First-principles data

* the gas-phase reaction W(C2Me2)(CO)5 → W(CO)5 + butyne, C2Me2: 2-butyne, butyne: 2-butyne: CCSD(T)//PBE0-D3(BJ) bond dissociation enthalpy at 298 K 132.1 kJ mol⁻¹
* gaseous GeMe3(CH2tBu), name: trimethyl(neopentyl)germane: ωB97M-V//ωB97X-D3(BJ) energy of the optimised cation relative to the vertically ionised molecule -0.97 eV
* gaseous TaF3Cl, name: chlorotrifluorotantalum: B2GP-PLYP-D3(BJ)//ωB97X-D3(BJ) (remark: not checked against measurements) vertical ionization energy 8.59 eV, ionization energy (adiabatic) 7.44 eV, electron affinity at the fixed neutral geometry 1.03 eV, electron affinity E(optimized neutral) − E(optimized anion) 1.96 eV, vertical detachment energy (VDE) of the anion 2.63 eV
* amorphous In-Ga-Zn oxide (In:Ga:Zn = 2:3:1), In atom (bonded to 5 O and 1 H; to 5 O without the defect; 2.17 Å from the defect) at an O vacancy holding two H (charge 0; as two H on metals; the missing O was bonded to 2 In, 1 Ga and 1 Zn; nearest metals In at 1.8 Å, Ga at 2.1 Å, Zn at 2.4 Å, In at 2.4 Å and In at 3.4 Å): r2SCAN meta-GGA (remark: such values missed their lab check, which had only other elements; a learned potential made the glass; the sign means little, as η is near 1) ¹¹⁵In nuclear quadrupole coupling constant (C_Q) -178 MHz, asymmetry parameter η of the electric field gradient tensor 0.98
* the gas-phase reaction BHI2 → BI2 + H: a collision-limit estimate on CCSD(T)//PBE0-D3(BJ) with Lindemann falloff (remark: not checked against measurements) log10 of an upper bound on the rate constant in s⁻¹ at 300 °C, in 100 Pa of N<sub>2</sub> -25.4
* a-In-Zn-O (cation ratio In:Zn = 2:1), In atom (bonded to 5 O; 3.04 Å from the defect) at interstitial H (charge -1; as H on metal; nearest metals In at 1.8 Å, In at 1.9 Å, Zn at 2.9 Å, In at 3.0 Å and Zn at 3.4 Å): LAK on r2SCAN geometries (remark: such values missed their lab check, which had only other elements; a learned potential made the glass; usually not the lowest form at this charge) ¹¹⁵In nuclear quadrupole coupling constant (C_Q) 107 MHz
* substitutional N at the O site in low-density amorphous InGaZnO<sub>4</sub> (ρ = 5.53 g/cm³), O site coordinated by one Zn (1.82 Å), one Ga (1.90 Å) and two In (2.21, 2.49 Å) in the pristine host: DD-PBE0 (remark: a learned potential made the glass; not checked against measurements, and a related check on crystals missed; a single hole may be bound too weakly; one site in one model) (+/0) CTL below the CBM 2.38 eV, (0/−) CTL below the CBM 1.63 eV, (+/0) CTL above the VBM 1.13 eV, (0/−) CTL above the VBM 1.88 eV
* Si(100)-(2×1), with one OH and one H on each dimer, and every OH on the same side of the row, C atom (in C5H2F6O2; bonded to O and 2 C, and to Si of the surface) of reacted hexafluoroacetylacetone (enol) (inserted into a surface Si-Si bond), coverage 0.85 per nm²: r2SCAN on r2SCAN+rVV10 geometries (remark: other products may be lower) atoms-in-molecules (AIM) charge on C in the ground state 0.01 e, Q<sub>Bader</sub> of C (final state, incl. core-hole charge) -0.69 e, adsorbate Bader electron gain in the core-hole state (overstates charge transfer) 0.32
* anatase TiO2 (I41/amd), Fe on Ti's site, charge -2, spin 2, about D2d symmetry, nucleus: Fe with 6 O at 2.04 to 2.11 Å, part of the defect and with the most spin: DD-PBE0 on HSE06 geometries (remark: transition-metal guests' couplings missed their lab check; the orbital term is left out, and may be large) isotropic hyperfine constant a of iron-57 -21.7 MHz, anisotropic ⁵⁷Fe hyperfine coupling constant b (A∥ = a + 2b) 4.38 MHz
* tetragonal tantalum monoarsenide (No. 109), free-standing 1.01 nm diameter [100] nanowire, 16-atom Ta<sub>8</sub>As<sub>8</sub> repeat unit, axial transport at 300 K: PBEsol on rescaled r2SCAN geometries (remark: not checked against measurements; partly reconstructed from the ideal cut) ballistic conductance at E − E<sub>F</sub> = -0.2 eV 3.38 G₀, ballistic conductance at E − E<sub>F</sub> = -0.1 eV 2.57 G₀, ballistic conductance at E − E<sub>F</sub> = +0.1 eV 2.79 G₀, ballistic conductance at E − E<sub>F</sub> = +0.2 eV 3.66 G₀
* Ta at the Σ5 (001) twist grain boundary in fcc Rh, lowest-energy site, one solute atom per 0.72 nm²: r2SCAN meta-GGA distance from the Ta solute to the nearest Rh atom 2.63 Å, Bader charge of the tantalum solute 1.63 e, V<sub>Vor</sub>(Ta solute) 13.8 Å³
* Ru(CH2CHCH2)(cod) adsorbed on Ru(0001), cod: 1,5-cyclooctadiene: optB88-vdW//rev-vdW-DF2 (remark: the same calculation in rev-vdW-DF2 missed its lab check) ΔE<sub>f</sub> (vs. Ru(s), CH<sub>4</sub>(g), H<sub>2</sub>(g)) 9.26 eV
* an O vacancy with added F near the interface of amorphous HfO2 on amorphous InGa3Zn2O8, 1.0 Å into the amorphous HfO2 from interface 1: HSE06 hybrid DFT (remark: one site in one model; includes a wider rearrangement of the stack; not checked against measurements) F binding energy at fixed charge state q = +1 (free-atom reference, positive = bound) 6.96 eV
* wurtzite aluminium nitride, Hg<sub>Al</sub> defect, spin magnetic moments of 1 and 0 μB in charge states 0 and -1, respectively: HISS (remark: such values missed their lab check) vertical emission energy for recombination of a conduction band electron with the defect in charge state 0 4.32 eV, vertical defect-to-conduction-band transition energy, initial charge -1 5.68 eV, vertical emission energy for radiative capture of a hole by the defect in charge state -1 0.94 eV, vertical photoionization energy for hole emission from charge state 0 2.30 eV
* unimolecular decomposition of SbHCl<sub>2</sub>(g) to SbCl<sub>2</sub>(g) and H(g): r2SCAN-D4//ωB97X-D3(BJ) (remark: not checked against measurements) bond cleavage energy at 0 K 2.51 eV
* P21/c HfO<sub>2</sub> with 12.5% of the cations replaced by C, zero pressure, one Hf<sub>28</sub>C<sub>4</sub>O<sub>64</sub> SQS: r2SCAN+rVV10 (remark: not checked against measurements) pseudocubic lattice parameter, shortest axis 5.103 Å, b<sub>pc</sub> (a<sub>pc</sub> ≤ b<sub>pc</sub> ≤ c<sub>pc</sub>) 5.121 Å, largest of the three pseudocubic cell lengths 5.334 Å
* HfCp2Cl2 adsorbed on amorphous Si2N2O with 1.7 NH2, 3.4 OH and 3.4 NH per nm², intact molecule, surface coverage 0.85 nm^-2: HSE06-D3//r2SCAN+rVV10 (remark: not checked against measurements; one small patch, and a learned potential made the glass; the surface is metastable, as it has a lower form) adsorption energy E<sub>ads</sub> (negative = exothermic) -1.09 eV
* gaseous NiMe⁺, triplet, cation of: methylnickel: PBE0-D3(BJ)//ωB97X-D3(BJ) (remark: the singlet is spin-contaminated, so the true gap is probably about twice this) singlet–triplet splitting ΔE<sub>ST</sub> (singlet minus triplet, no ZPE) 0.48 eV
* P63mc 4H-SiC with 2.08% Sn occupancy of the C sublattice (1.0×10²¹ cm⁻³), neutral dopant in a periodic supercell, hexagonal site with 4 Si neighbors, undoped r2SCAN lattice parameters, 3m site symmetry, without SOC: LAK on r2SCAN geometries (remark: not checked against measurements; another form is close in energy, and other methods may prefer it; the valence band edge is ill-defined) calculated mean energy of the Sn p level in the gap (above the valence band edge) 0.69 eV, calculated bottom of the Sn p level in the gap (above the valence band edge) 0.54 eV, calculated top of the Sn p level in the gap (above the valence band edge) 0.84 eV, occupied fraction of the Sn p-like level inside the energy gap 100 %, share on Sn of the Sn p level in the gap 34 %
* gas-phase dissociative ionization e⁻ + Ir(thd)(CO) → Ir(CO) + thd⁺ (rearranged) + 2 e⁻, thd: 2,2,6,6-tetramethyl-3,5-heptanedionato: r2SCAN-D4//ωB97X-D3(BJ) (remark: not checked against measurements) minimum energy thermochemically required for the reaction at 0 K 9.91 eV
* SiH<sub>2</sub>Cl<sub>2</sub>/a-Al<sub>2</sub>O<sub>3</sub> (7.2 F nm⁻²), intact molecule, surface coverage 0.90 nm^-2: HSE06-D3//r2SCAN+rVV10 (remark: not checked against measurements; one small patch, and a learned potential made the glass; the surface is metastable, as it has a lower form) adsorption energy E<sub>ads</sub> (negative = exothermic) -0.80 eV
* cubic magnesia (No. 225), N<sub>O</sub> defect, charge +1, spin 1, about D3d symmetry, nucleus: O with 6 Mg at 2.09 to 2.11 Å, 5.94 Å from the atom with the most spin, mean of 6 alike: DD-PBE0 on HSE06 geometries ¹⁷O isotropic hyperfine coupling constant -0.16 MHz, ¹⁷O anisotropic hfi parameter (A∥ − a)/2 -0.23 MHz, ¹⁷O quadrupole coupling constant -0.14 MHz, net unpaired spin inside the atomic Voronoi polyhedron 0.002 electrons
* Σ19 (532)[-111] symmetric tilt grain boundary in CsCl-type IrAl: r2SCAN meta-GGA (remark: may depend on the cell's size) distance from the center of the largest interstitial hole to the nearest nucleus 2.15 Å
* H-terminated 4H-SiC(0001) with bilayer steps, reaction SiH2(g) + H* → SiH3* (insertion in a surface bond) at a surface C atom at a step's edge, slab model with a 2.62 nm² lateral cell: transition-state theory on HSE06-D3(BJ)//r2SCAN+rVV10 (remark: not checked against measurements; a barrierless path may exist; a structure isn't fully relaxed) log10 of the reaction rate per free site in s⁻¹ from the gas at 1 Torr and 1100 °C 1.3, log10 of the reaction rate per free site in s⁻¹ from the gas at 1 Torr and 1350 °C 1.6, log10 of the reaction rate per free site in s⁻¹ from the gas at 1 Torr and 1600 °C 1.9
* wurtzite AlN co-doped with Li (8.33% of cation sites) and Ti (16.7% of cation sites), zero pressure, one Al<sub>36</sub>Ti<sub>8</sub>Li<sub>4</sub>N<sub>48</sub> SQS: HSE06 hybrid DFT (remark: the same calculation in r2SCAN+rVV10 missed its lab check) thickness-extensional coupling factor squared, k_t² 12.5 %
* clean (110) surface of tungsten, reaction MoCl5 → MoCl4* + Cl* at a full inhibitor layer of isopropanol (bound by iPrOH → C3H7O* + ½ H2; 4.0 per nm²), less one molecule per cell,, supercell area 1.48 nm², p<sub>gas</sub> = 10 Pa: transition-state theory on r2SCAN+rVV10 (remark: not checked against measurements; from a constrained structure, not a true saddle; the inhibitors move aside, over an unknown barrier; with estimated vibrations) log10 γ (γ = reaction probability per collision) at 400 °C 0.0
* the gas-phase ion-pair formation e⁻ + AlH2(NMe2) → AlH2⁺ + NMe2⁻ + e⁻: B2GP-PLYP-D3(BJ)//ωB97X-D3(BJ) (remark: not checked against measurements) minimum energy thermochemically required for the reaction at 0 K 10.68 eV
* gas-phase addition pathway from CrO<sub>2</sub>Cl<sub>2</sub> + CH<sub>3</sub>OH to CrO(CH<sub>3</sub>O)(OH)Cl<sub>2</sub>: PW6B95-D3(BJ)//ωB97X-D3(BJ) (remark: not checked against measurements) reaction enthalpy ΔH<sub>r</sub> (298 K) 45.3 kJ mol⁻¹
* amorphous In-Ga oxide (In:Ga = 1:2), In atom (bonded to 5 O; 1.91 Å from the defect) at an O vacancy (charge +2; the missing O was bonded to 1 In and 2 Ga; nearest metals In at 1.9 Å, Ga at 2.0 Å, Ga at 2.1 Å, In at 3.3 Å and In at 3.4 Å): r2SCAN meta-GGA (remark: such values missed their lab check, which had only other elements; a learned potential made the glass; includes a lasting rearrangement of the glass; the sign means little, as η is near 1) ¹¹⁵In nuclear quadrupole coupling constant (C_Q) -305 MHz, asymmetry parameter η of the electric field gradient tensor 0.95
* P/Mo(110) adlayer system with atomic P, slab area 1.12 × 10⁻¹⁴ cm² per cell: rev-vdW-DF2 adsorbate formation energy averaged over the layer, 14.3 nm⁻², with chemical potentials set by PH<sub>3</sub>(g) and H<sub>2</sub>(g) -1.37 eV, adsorbate formation energy averaged over the layer, 15.2 nm⁻², with chemical potentials set by PH<sub>3</sub>(g) and H<sub>2</sub>(g) -1.26 eV
* dissociation equilibrium [Fe(NH<sub>3</sub>)<sub>3</sub>(H<sub>2</sub>O)<sub>3</sub>]²⁺ ⇄ H⁺ + [Fe(NH<sub>3</sub>)<sub>3</sub>(OH)(H<sub>2</sub>O)]⁺ + H<sub>2</sub>O in aqueous medium: PBE0-D3(BJ)/SMD//B3LYP-D4 with no outer waters and a literature proton hydration energy (remark: the same calculation in ωB97M-V/SMD missed its lab check; the method's mean absolute error on like measurements is 4.1 log units) −log K<sub>a</sub> at 25 °C 10.2
* HfN (Fm-3m): RPBE on r2SCAN geometries heat of formation -1.46 eV atom⁻¹ [expt.: formation enthalpy -1.914 eV/atom (NaCl type)]